Simulation summary

| crystal | system | method | remark | smallest interatomic distance between non-bonded adsorbate B and surface O atoms [Å] | largest Δd(B-F) on adsorption [Å] |
|---|---|---|---|---|---|
| BF3 on amorphous SiO2 with 4.1 Si-CH3 groups/nm² | adsorbed as the whole molecule, 0.69 per square nanometre | r2SCAN+rVV10 | one small patch, and a learned potential made the glass; at best metastable, as a reacted form is lower in r2SCAN+rVV10 | 2.28 | 0.011 |